Computed values

* Y4HfN5 [I4], (130) surface: RPBE adsorption energy of intact N₂ (RPBE) -0.25 eV
* Ti2GaGe3 [Amm2]: r2SCAN G 86 GPa, Young's modulus 209 GPa
* Y₂CS (101̄2) [P6₃/mmc]: r2SCAN surface energy γ 1.34 J/m²
* Li₁₇Ag₃Sn₆ [P31m]: r2SCAN+rVV10 bulk modulus B0 30 GPa
* Ag₂ZnSnTe₃S [Cm]: HSE06 calculated minimum vertical gap between the valence and conduction bands 0.46 eV, bandgap calculated with spin–orbit coupling (SOC) 0.36 eV
* MgPt₃O₆ (021) [Cmmm]: r2SCAN E_ads(H₂O) on a metal or metalloid ion -1.15 eV
* ordered Ba₀.₇₅Sr₀.₂₅Ag [Pm], neutral Ba-site vacancy: r2SCAN net magnetic moment of the vacancy supercell relative to the pristine supercell 0.00 Bohr magnetons
* Ba₂ZnO₃ [C2/c]: HSE06 with spin-orbit coupling where it matters, over all directions effective mass of electrons 0.37 m0
* PrNiSi₂ (111) [Cmcm], no spin: PBEsol surface energy γ 1.60 J/m²
* MnNi₅ [Cmmm], interstitial C atom: r2SCAN C binding energy (one added atom) -0.77 eV, volume change on inserting one C atom 7.9 Å^3, change in total magnetic moment of the cell on adding one C atom -1.58 Bohr magnetons
* Ca3LaMn2O8 [Amm2], (010) surface: r2SCAN surface energy γ 1.03 J/m²
* Sr2NiGe3 [Fmmm], (111) surface, another cut, no spin: r2SCAN surface energy γ 0.89 J/m²